Compound, Symmetry, System, Functional, Result
monoclinic SnZrHf2S8, C2/m, "2D sheet, thickness 1 layer", BEEF-vdW, mean electron mass 0.40 m_e
monoclinic CuB2C8N8, C2/m, "2D sheet, 2-layer", r2SCAN+D3(BJ), electron affinity 7.6 eV